DFT results

trigonal V2SSe3 (space group P3m1, #156) (+1% (0001) biaxial strain) was studied in PBE+D3(BJ), where its calculated bandgap equals 0.00 eV.